Calculated properties

With WC, we obtain for a (0001) film of Sc3Zr (about 8 Å thick, with Hf for the outermost Sc) a DOS within ~0.2 eV of E_F of 2.002 states/eV per atom.
Calculations on the La3GeS2(11-20) surface [P-3m1, no. 164] (d_slab = 6.4 Å) with HSE06 yield a DOS within ~0.2 eV of E_F of 0.503 states/eV per atom.